First-principles data

O adlayer formed by exposing a monolayer of Pd on Ru(0001) to 3 langmuir of O2 at 350 K by PET-MAD (a learned potential) => adsorption energy E_ads of the final O adatoms -1.04 eV, adsorption energy averaged over all adsorbed O atoms -1.40 eV
S for Si in the film (site 8, with 4 Ti and 5 Si as neighbours) at a contact of amorphous Ti0.50Si0.50 on Si, wide sample 4 by HSE06 with spin–orbit coupling => bulk-to-site segregation energy -2.65 eV, electron SBH shift 0.02 eV
+3.5%-strained Pt/Ir/Ru(0001) surface (one Pt layer) with adsorbed oxygen by the mean of r2SCAN and BEEF-vdW => adsorption energy E_ads of O at 1/4 monolayer -0.76 eV, O adsorption energy (θ = 1/4 → 1/2 ML) -0.4 eV, differential O adsorption energy from 1/2 to 1 ML 0.65 eV, out-of-plane O vibration frequency at 1/4 monolayer 435 cm^-1, energy cost of switching the first and second atomic layers with O on the surface 0.013 eV per atom
B_Si defect coordinated to 1 Ti and 4 Si at site 2 in plane 2 of Si/a-Ti0.50Si0.50 junction sample 26 by DFT-r2SCAN => V_doped − V_undoped -13.3 Å^3, energy remaining after the dopant is removed 0.0016 eV, magnitude of the residual volume change after removing the dopant 0.25 Å^3
B hopping along Si⁰-Si²⁺-O at a Si(001)/SiO2 interface, model A (entry 34: Si-Si 2.38 Å, Si-O-Si 142°) by r2SCAN (VASP, relaxed, mesh: 4) => net energy change on hopping -0.400 eV
oxygen on Zr(0001), after 300 L of O2 at 600 K by BEEF-vdW (VASP) => adsorption energy E_ads of the final O adatoms -4.60 eV, adsorption energy averaged over all adsorbed O atoms -5.37 eV
Si migration along Si⁴⁺–O–Si⁴⁺ in a-SiO2 in the +1 charge state (model F, crossing 24, ∠Si–O–Si = 131°) by DFT-HSE06 => formation energy E_f with respect to the atom in crystalline silicon and a host of the same charge -0.16 eV, net energy change on hopping -0.190 eV, E_m 0.83 eV
O-covered Cu(111) by HSE06 (VASP, free layers: 2, k points: 12, layers: 4) => differential O adsorption energy from 1/2 to 1 ML 1.70 eV
Ga-on-Si defect in atomic layer 3 (site 1, next to 4 Si atoms) of the Si/amorphous Ti0.50Si0.50 junction, sample 2 by HSE06 with spin–orbit coupling => bulk-to-site segregation energy -1.31 eV, electron SBH shift 0.260 eV
Ru (10-15) GB with O segregated to interstice 1, C to the expanded substitutional site and S to the compressed substitutional site by DFT-r2SCAN => excess volume per unit grain boundary area 1.07 Å, RA product 0.948 fΩ m²
S for Ge in plane 3 (site 3, with 3 Ge and 1 Si as neighbours) at a contact of amorphous Ti0.62(Si,Ge)0.38 on Si0.5Ge0.5, sample 4 by r2SCAN (our DFT code, on VASP's structure, k points: 4) => bulk-to-site segregation energy -1.23 eV, electron SBH shift -0.356 eV
oxygen on a monolayer of Rh on Ir(111) by the mean of r2SCAN and BEEF-vdW => adsorption energy E_ads of O at 1/4 monolayer -1.97 eV, O adsorption energy (θ = 1/4 → 1/2 ML) -1.59 eV, differential O adsorption energy from 1/2 to 1 ML -0.81 eV, work-function change Δφ at 1/4 monolayer 0.56 eV, out-of-plane O vibration frequency at 1/4 monolayer 462 cm^-1, energy cost of switching the first and second atomic layers with O on the surface 0.17 eV per atom
Σ = 7 (123) CSL boundary in molybdenum decorated with O in interstice 1 and C in interstice 3 by LDA (CP2K, on a learned potential's structure) => RA product 1.586 fΩ m²
As for Si in plane 5 (site 8, with 4 Si as neighbours) at a contact of amorphous Ti0.50Si0.50 on Si, wide sample 1 by r2SCAN (our DFT code, on VASP's structure) => bulk-to-site segregation energy -0.24 eV, electron SBH shift -0.337 eV
Ga for Si in plane 2 (site 1, with 1 Ge and 3 Si as neighbours) at a contact of amorphous Ti0.50(Si,Ge)0.50 on Si0.5Ge0.5, sample 13 by r2SCAN (our DFT code, on VASP's structure) => bulk-to-site segregation energy -0.04 eV, electron SBH shift 0.160 eV
Al for Si in plane 4 (site 3, with 4 Si as neighbours) at a contact of amorphous Ti0.50Si0.50 on Si, wide sample 3 by a tunnelling model on HSE06 with spin–orbit coupling => log10 of the specific contact resistivity in Ω·cm² -8.58